Within r2SCAN+rVV10, the ligand transfer F* + Ga(CH3)3 → CH3* + GaF(CH3)2, which hands CH3 to a top Li atom (originally bonded to 5 F) on (100)-oriented LiF surface (in-plane supercell area: 1.18 nm2) (remark: the ligand ends on another atom) is found to have a C-Li distance in the product between the atoms that were meant to bond of 4.57 Å.